{"compound": "PbCaO2", "space_group": "Pmma", "method": "DFT-PBE", "lowest optical-branch frequency at the BZ center (negative for an imaginary mode) [cm-1]": 66.56}
{"compound": "312 MAX phase Ti3C2Ge", "system": "(0001) in-plane biaxial strain of +0.75%", "method": "DFT-PBEsol", "lowest optical-branch frequency at the BZ center (negative for an imaginary mode) [cm-1]": 85.30}
{"compound": "Sn2GeC", "space_group": "P3m1", "method": "SevenNet-l3i5 (machine-learned potential)", "lowest optical-branch frequency at the BZ center (negative for an imaginary mode) [cm-1]": 61.23}
{"compound": "Ba2AgSb", "space_group": "Fm-3m", "system": "+0.5% biaxial strain in the (110) plane", "method": "MACE-MPA-0 (machine-learned potential)", "lowest optical-branch frequency at the BZ center (negative for an imaginary mode) [cm-1]": 56.49}
{"compound": "WTiSi2", "space_group": "Pmc2_1", "method": "MACE-MPA-0 (machine-learned potential)", "remark": "doubtful: it relaxed to a cell whose proportions differ from the given one's by over 8%", "lowest optical-branch frequency at the BZ center (negative for an imaginary mode) [cm-1]": 83.70}
{"compound": "MgSnN2 (magnesium tin nitride)", "space_group": "R-3m", "method": "PET-OMat-S+D3(BJ) (machine-learned potential)", "lowest optical-branch frequency at the BZ center (negative for an imaginary mode) [cm-1]": 198.5}
{"compound": "HfSiSe", "space_group": "P4/nmm", "method": "DFT-r2SCAN", "lowest optical-branch frequency at the BZ center (negative for an imaginary mode) [cm-1]": 89.27}
{"compound": "ordered Ge0.75Si0.25", "space_group": "P-4m2", "system": "+1.5% axial strain along [100] at fixed cross-section", "method": "PET-OMat-S (machine-learned potential)", "lowest optical-branch frequency at the BZ center (negative for an imaginary mode) [cm-1]": 88.96}
{"compound": "AlCu2GaO4", "space_group": "P-3m1", "method": "DFT-PBEsol", "lowest optical-branch frequency at the BZ center (negative for an imaginary mode) [cm-1]": 60.93, "ε∞ (isotropic average)": 5.787, "isotropically averaged refractive index n(λ → ∞)": 2.406, "extraordinary minus ordinary refractive index": -0.320}
{"compound": "SnF2 (tin(II) fluoride)", "space_group": "Fm-3m", "system": "lattice parameters set to PbF2 values", "method": "DFT (LDA)", "lowest optical-branch frequency at the BZ center (negative for an imaginary mode) [cm-1]": -60.05, "ε∞ (isotropic average)": 3.853, "isotropically averaged refractive index n(λ → ∞)": 1.963, "extraordinary minus ordinary refractive index": 0.000}
{"compound": "MgSiN2 (magnesium silicon nitride)", "space_group": "P3m1", "system": "(0001) in-plane biaxial strain of +0.5%", "method": "DFT-PBE", "lowest optical-branch frequency at the BZ center (negative for an imaginary mode) [cm-1]": 209.5, "ε∞ (isotropic average)": 4.785, "isotropically averaged refractive index n(λ → ∞)": 2.187}
{"compound": "Sn4SiGeP8", "space_group": "Pm", "method": "PET-OMAD-S (machine-learned potential)", "lowest optical-branch frequency at the BZ center (negative for an imaginary mode) [cm-1]": -143.1}
{"compound": "PtPdF8", "space_group": "C2", "method": "DFT-PBE", "lowest optical-branch frequency at the BZ center (negative for an imaginary mode) [cm-1]": 28.12}
{"compound": "BaHg2CTe", "space_group": "P3m1", "method": "PET-MAD-S 1.6 (machine-learned potential)", "lowest optical-branch frequency at the BZ center (negative for an imaginary mode) [cm-1]": -35.16}
{"compound": "fluorite-type Al2Cu", "space_group": "Fm-3m", "method": "PET-OMAD-S (machine-learned potential)", "lowest optical-branch frequency at the BZ center (negative for an imaginary mode) [cm-1]": 260.2}
{"compound": "InTe (indium monotelluride)", "system": "atomically thin sheet", "method": "DFT-PBE", "lowest optical-branch frequency at the BZ center (negative for an imaginary mode) [cm-1]": 31.52}
{"compound": "InYN2", "space_group": "R3m", "method": "DFT-PBEsol", "lowest optical-branch frequency at the BZ center (negative for an imaginary mode) [cm-1]": 80.98}
{"compound": "TaMo3S8", "space_group": "Pmm2", "method": "GFN1-xTB (tight binding)", "remark": "doubtful: it relaxed to a cell whose proportions differ from the given one's by over 8%", "lowest optical-branch frequency at the BZ center (negative for an imaginary mode) [cm-1]": 20.19}
{"compound": "ordered Sc0.5Al0.5N", "space_group": "P4/mmm", "system": "under 3 GPa pressure", "method": "DFT-PBE", "lowest optical-branch frequency at the BZ center (negative for an imaginary mode) [cm-1]": 162.5}
{"compound": "LaTiO2Te", "space_group": "P4/mmm", "method": "SevenNet-0 (machine-learned potential)", "lowest optical-branch frequency at the BZ center (negative for an imaginary mode) [cm-1]": -416.2}
{"compound": "Au2PbSb2", "space_group": "Cmcm", "method": "PET-MAD-S 1.6 (machine-learned potential)", "lowest optical-branch frequency at the BZ center (negative for an imaginary mode) [cm-1]": -40.79}
{"compound": "Cs2RbTaSe8", "space_group": "I-42m", "method": "DFT-r2SCAN", "lowest optical-branch frequency at the BZ center (negative for an imaginary mode) [cm-1]": 11.51}
{"compound": "NaBiS2 (sodium bismuth sulfide)", "space_group": "R-3m", "method": "DFT-PBEsol", "lowest optical-branch frequency at the BZ center (negative for an imaginary mode) [cm-1]": 92.35, "ε∞ (isotropic average)": 8.644, "isotropically averaged refractive index n(λ → ∞)": 2.940}
{"compound": "Ca3Al", "space_group": "Fm-3m", "method": "PET-MAD-S 1.6 (machine-learned potential)", "lowest optical-branch frequency at the BZ center (negative for an imaginary mode) [cm-1]": 122.5}
{"compound": "CaCuP", "space_group": "P63/mmc", "system": "-3% uniaxial strain along [0001]", "method": "DFT-PBEsol", "lowest optical-branch frequency at the BZ center (negative for an imaginary mode) [cm-1]": 110.1}
{"compound": "ScGaAl4N6", "space_group": "Cm", "method": "PET-OMat-S (machine-learned potential)", "lowest optical-branch frequency at the BZ center (negative for an imaginary mode) [cm-1]": 186.5}
{"compound": "antifluorite beryllium carbide", "system": "ε_biax = +2.4% in the (110) plane, all other strains zero", "measured": "unstrained Be2C (Fm-3m): refractive index 2.635", "method": "DFT-PBEsol", "lowest optical-branch frequency at the BZ center (negative for an imaginary mode) [cm-1]": 559.8, "ε∞ (isotropic average)": 7.141, "isotropically averaged refractive index n(λ → ∞)": 2.672}
{"compound": "ordered Sn0.5Ge2.5V2", "space_group": "Imm2", "method": "PET-OMat-S (machine-learned potential)", "lowest optical-branch frequency at the BZ center (negative for an imaginary mode) [cm-1]": -36.97}
{"compound": "ordered Cs0.5K0.5Cr2As2", "space_group": "C2/m", "method": "PET-OMat-S (machine-learned potential)", "lowest optical-branch frequency at the BZ center (negative for an imaginary mode) [cm-1]": 59.15}
{"compound": "BaPd2P2", "space_group": "P4/mmm", "method": "DFT-r2SCAN", "lowest optical-branch frequency at the BZ center (negative for an imaginary mode) [cm-1]": 83.61}
{"compound": "MoS2", "system": "sheet", "method": "BLYP", "lowest optical-branch frequency at the BZ center (negative for an imaginary mode) [cm-1]": 262.2}
{"compound": "cubic gallium(III) nitride", "system": "+1.6% uniaxial deformation along [001]", "method": "Tersoff (force field)", "lowest optical-branch frequency at the BZ center (negative for an imaginary mode) [cm-1]": 781.6}